| Crystal | Space group | System | Method | Remark | Result | experimental value |
|---|---|---|---|---|---|---|
| Mo2W2Se3STe4 | - | two-dimensional crystal | GLLB-SC | doubtful | hole effective mass mh* harmonically averaged over directions 0.659 m₀ | - |
| hexagonal Tl3ClBr2 | #187 | - | PBEsol | - | me* 0.28 m₀ | - |
| trigonal PbCdSeTe | #156 | - | r2SCAN | doubtful | me* 0.36 m₀ | - |
| Er2Co3Ga4Al5 | Cmcm | - | PBE | - | E_f -0.53 eV per atom | - |
| zincblende ZnSe | #216 | - | PBEsol | - | bulk modulus K 66 GPa | bulk modulus = 64.57 GPa |
| NiMnSb | I-4m2 | - | PBE | not the ground state | E_f -0.15 eV per atom | - |
| GaAlB2N4 | P3m1 | -3% biaxial strain in the (0001) plane | PBEsol | - | strain energy 29.30 meV per atom; mean biaxial stress (tension positive) -19.48 GPa | - |
| PtAg | Pm-3m | - | PBE | - | mean Fermi velocity ⟨vF⟩ 3.711 10⁵ m/s | - |